DFT results

Calculations on hexagonal NTa<sub>2</sub> (P6<sub>3</sub>/mmc) (with the lattice vectors of Re<sub>2</sub>N) with TM yield a near-Fermi-level density of states (DOS, window half-width ≈ 0.2 eV) of 0.421 states/eV per atom.